With PBEsol, we obtain for Zr27O49 in P3m1 (remark: doubtful: the cell isn't fully relaxed) an average DOS within approximately ±0.4 eV of the Fermi level of 0.170 states/eV per atom.
With SevenNet-l3i5 (machine-learned potential), we obtain for Mo2Ga2C in P6_3/mmc, No. 194 (+1.6% axial strain along [0001] at fixed cross-section) a ΔE vs. the undeformed cell of 2.648 meV/atom and a longitudinal stress in uniaxial tension (+) or compression (−) of 3.427 GPa.
With PBEsol, we obtain for Ni3GaC in Pm-3m a volume per atom of 10 Å^3/atom.
With BLYP, we obtain for YGe2 in P6/mmm a formation energy from the elements of -0.4 eV per atom.